First-principles data

CuMn₃O₄ in C2/m by LDA+U, by the generalised Bloch theorem → spin-spiral period from the generalized Bloch theorem 8 Å
FeNi4GeTe2 in R3m by LDA, by the generalised Bloch theorem → spin-spiral period from the generalized Bloch theorem 12 Å
Cd₃IrO₆ in R3 by LDA+U, by the generalised Bloch theorem → spin-spiral period from the generalized Bloch theorem 16 Å